Simulation summary

cleavage of the Si-C bond of SiF3-CH2F by water in aqueous solution, with SiF3-CH2F as a cluster model of a low-k film as made or after a plasma, 3 further explicit waters, in pure water, associative path | ωB97M-V/SMD//B3LYP-D4 (remark: this method missed its lab check; the change with temperature is unreliable) | Gibbs energy of activation at 80 °C taken as the largest increase from the reactants or any preceding minimum 139.4 kJ/mol | log10(k_Eyring/s⁻¹) per bond at 80 °C in pure water -7.8 | Gibbs energy of activation at 160 °C taken as the largest increase from the reactants or any preceding minimum 152.9 kJ/mol | log10(k_Eyring/s⁻¹) per bond at 160 °C in pure water -5.5
GaP, silver substitutional on gallium (Ag(Ga)) | DD-RSH-CAM | zero-phonon line for electron capture in charge state -1 1.26 eV | relaxation energy E_rel (electron capture, initial charge -1) 0.15 eV | average vibrational quantum for electron capture by a centre of charge -1 31 meV | Huang–Rhys factor S (lower bound, electron capture, q = -1) 4.9 | classical barrier height E_b for radiationless electron capture at defect charge -1 2.02 eV | emission peak energy for radiative electron capture in charge state -1 1.11 eV
Al(C2H5)I2 + HI → AlI3 + C2H6 (gas-phase protonolysis) | ωB97M-V//ωB97X-D3(BJ) | reaction enthalpy ΔH_r (298 K) -133.1 kJ/mol | Gibbs free energy of reaction at 100 °C and 1 bar -127.5 kJ/mol | Gibbs free energy of reaction at 200 °C and 1 bar -126.0 kJ/mol | Gibbs free energy of reaction at 300 °C and 1 bar -124.3 kJ/mol | Gibbs free energy of reaction at 400 °C and 1 bar -122.4 kJ/mol
monoclinic Ga2O3, germanium-magnesium pair (Ge(Ga)–Mg(Ga)), in its lowest form at each charge | DD-r²SCAN (remark: not checked against measurements) | relaxation volume (charge state +1, electron reservoir at the VBM) 3.4 Å3 | Ω_rel for q = +1 with E_F at the conduction-band minimum 10.6 Å3